## SiO2 layer on Si0.75Ge0.25(001) strained to match silicon in-plane, Si dangling bond (backed by two Si and one Ge, a model of the Pb1 centre) near the interface, 1.0 Å into the Si0.75Ge0.25 from interface 1, total charge 0, reaction: Si• + NH3 → Si-NH2 + H
HISS + transition-state theory with a kT/h prefactor results
remark: one path at one site in one model; the bonds that change differ from those named; the released atom ends up bonded, not free; not checked against measurements
log10 of the zero-point-corrected forward rate per second (at 125 °C): -8.5
log10 of the zero-point-corrected forward rate per second (at 400 °C): 0.5